| Formula | Symmetry | System | Functional | Result |
|---|---|---|---|---|
| PtCo2Fe5 | R3m | - | DFT (PBEsol) | density of states within about 0.2 eV of the Fermi level 0.893 states/eV per atom; spin polarisation near the Fermi level -58.74 %; largest spin moment on one atom 2.742 μB |
| W2Mo2CrN5 | P3m1 | at 15 GPa | DFT (r2SCAN) | lattice constant a 2.801 Å; lattice constant c 27.81 Å; density 11.98 g/cm³; mean distance to the nearest neighbour 2.114 Å; shortest distance from N to its first shell of neighbours 2.039 Å; longest distance from N to its first shell of neighbours 2.190 Å |
| FeMn2S4 | C2/m | - | DFT (PBEsol) | volume 13 Å³/atom |
| CoZn4V4 | I4/mmm | - | DFT (PBEsol) | volume 13 Å³/atom |